monoclinic HfO₂, substitutional Na on the Hf site, spin-polarized, total moment 1 μB at charge state -2 and 0 μB at charge state -3 by r2SCAN meta-GGA (remark: one charge is never the lowest (negative U); this method missed its lab check) → ε(2-/3-) − Ev 0.67 eV, Ec − ε(2-/3-) 3.91 eV
4H-SiC (P6₃mc), substitutional Mo on the Si site, at a cubic (k) Si lattice site, total spin moment 0 μB in the +2 charge state and 1 μB in the +1 charge state by HISS (remark: this method missed its lab check) → ε(2+/+) − Ev 0.58 eV, Ec − ε(2+/+) 3.10 eV